Simulation summary

According to rev-vdW-DF2, the surface reaction CCHC_ads → CHC_ads + C_ads over Ru(101̄1) (remark: not checked against measurements) has a ΔE_rxn (species adsorbed separately) of -0.81 eV.
According to rev-vdW-DF2//r²SCAN+rVV10, the reaction O-H* + HfCp(NMe2)3 → O-Hf(C5H5)(NMe2)2* + HNMe2 (HfCp(NMe2)3 = (cyclopentadienyl)tris(dimethylamido)hafnium) at a full inhibitor layer of butanethiol (bound by BuSH + OH* → C4H9S* + H2O; 3.3 per nm²), less one molecule per cell, on a-HfO₂ with an OH site density of 6.7 sites/nm² (1.19 nm² supercell) (remark: not checked against measurements; one patch of a glass that a learned potential made; the separated products may be too high) has an E(separated products) − E(separated reactants) of -1.23 eV.
At the rev-vdW-DF2 on r²SCAN+rVV10 geometries level, the reaction Si-C + NH3 → Si-NH2 + H-C of one molecule with one Si-C bond in hydrogenated amorphous SiCN with 21 atomic percent hydrogen (simulated as Si₄₆N₃₂C₂₆H₂₈) (a single 1.91 Å bond, picked for its low product energy, between the attacked Si (bound to 2 N, 2 C) and the leaving C (bound to 1 H, 3 Si, angles to the bond 84°, 114°, 122°)) (remark: the same calculation in r2SCAN+rVV10 missed its lab check on reaction energies; the glass is a bond-switching model; this glass's gap and easiest reactions may be those of defects) shows an overall reaction energy from the free gas molecule and guest-free glass to the product (negative if downhill) of -0.93 eV.
According to HSE06-D3(BJ)//r²SCAN+rVV10 with a ωB97M-V cluster correction, the reaction N-SiH2(NEt2)* + H → N-SiH(NEt2)* + H2 (hydrogen abstraction by a radical; following N-H* + SiH2(NEt2)2 → N-SiH2(NEt2)* + HNEt2; the grafted Si is bonded to one NH of the surface) on β-Si₃N₄(0001) (NH₂: 6.0/nm², NH: 6.0/nm²) (1.50 nm² supercell) (remark: not checked against measurements) has a net energy change from isolated reactants to isolated products of -0.49 eV, an energy of reaction with all products still adsorbed, relative to the isolated reactants of -0.56 eV and an energy required to desorb the gaseous product of 0.06 eV.
At the rev-vdW-DF2 level, the MoO₂Br₂(a) + H(a) → MoO₂Br(a) + HBr(a) step on a β-Mo₂N(001) slab with both Mo and N in the terminating layer (remark: this method puts whole depositions too far uphill) shows a ΔE_rxn (species adsorbed separately) of 2.31 eV.
At the RPBE//rev-vdW-DF2 level, Al(CH₃)₂Cl(ads) → Al(CH₃)₂(ads) + Cl(ads) on CoAl(110) with mixed Al/Co termination (remark: this method puts whole depositions too far uphill) shows a ΔE_rxn (species adsorbed separately) of -0.19 eV.
According to rev-vdW-DF2, CH₃C(CH₂)CH₂(a) → CH₃C(CH)CH₂(a) + H(a) on the Al-terminated (110) face of Al₃Ta (remark: not checked against measurements) has a ΔE_rxn (species adsorbed separately) of 1.20 eV.
According to optB88-vdW//r²SCAN+rVV10, the reaction O-H* + BuCHCH2 → O-(BuCHCH2·H)* (BuCHCH2 = 1-hexene) on amorphous SiO2 with 4.1 OH per nm² (1.45 nm² cell) (remark: not checked against measurements; one patch of a glass that a learned potential made; the slab has a lower form) has an energy change from isolated reactants to adsorbed products, surface annealed of -1.33 eV.